Computed values

Compound  Symmetry  Functional  Magnitude of the valence-band spin splitting [meV]  Spin-splitting coefficient α_VB [eV Å]  Spin splitting of the conduction band [meV]  CB spin-splitting coefficient α [eV Å]
ScVO4  C2/m  r²SCAN + SOC  0.00  0.00  0.00  0.00